RPBE predicts that Mo at the Σ7(321)[-111] symmetric tilt GB in fcc Rh (areal solute density 1.23 atoms/nm²) (remark: the same calculation in r2SCAN missed its lab check; the solute's site lies off the boundary plane) has a most negative segregation energy among the sites, from the most stable site in bulk Rh (negative = attractive) of -0.02 eV.